Calculated properties

Ac₂H₂SeS in #164 by r2SCAN shifted to the HSE06 gap → photon energy at which the direct absorption coefficient reaches 1 μm⁻¹ 3.78 eV, theoretical excess of the optical onset over the energy gap 0.51 eV, photon energy at which the direct absorption coefficient reaches 10 μm⁻¹ 4.15 eV, direct optical absorption coefficient α at λ = 589 nm 0.00 per μm, photovoltaic efficiency limit of a 0.5 μm film from direct optical transitions 0.5 %
MnIr₃ in #139 by r2SCAN meta-GGA → N(E_F) with SOC 0.82 per eV per atom, binding energy per atom relative to free atoms (SOC included) 5.84 eV atom⁻¹